DFT results

Compound & Symmetry & Case & Theory & Remark & Result \\
\hline
ThHg2 & - & slab model of the (11-20) surface, thickness ~7 Å, Cd replacing the outermost Hg atoms & r²SCAN+SOC & - & electronic DOS in a window of about ±0.2 eV centered on the Fermi energy 0.949 states/eV per atom \\
AlCu & Pmmn & (001) surface plane, 15.5 Å thin film & PBE+D3(BJ) & - & electronic DOS in a window of about ±0.2 eV centered on the Fermi energy 0.358 states/eV per atom \\
ZrV2N3 & P-3m1 & (10-10) surface, 10.4 Å film & DFT (PBEsol) & - & electronic DOS in a window of about ±0.2 eV centered on the Fermi energy 0.607 states/eV per atom \\
Si2CGe & R3m & (11-20) surface plane, 6.7 Å thin film & DFT (PBEsol) & - & electronic DOS in a window of about ±0.2 eV centered on the Fermi energy 0.321 states/eV per atom \\
LiMg2Pt & Fm-3m & (110) surface plane, 9.0 Å thin film & WC & - & electronic DOS in a window of about ±0.2 eV centered on the Fermi energy 0.423 states/eV per atom \\
Ga3N2As & Imm2 & - & DFT-LDA & - & electronic DOS in a window of about ±0.2 eV centered on the Fermi energy 0.047 states/eV per atom \\
Hf3TiC4 & R-3m & (11-20) surface plane, 4.8 Å thin film & DFT (PBE) & - & electronic DOS in a window of about ±0.2 eV centered on the Fermi energy 0.469 states/eV per atom \\
VNiSi & F-43m & (110) surface plane, 3.9 Å thin film & WC & doubtful & electronic DOS in a window of about ±0.2 eV centered on the Fermi energy 0.383 states/eV per atom; near-EF spin polarization 68.43 % \\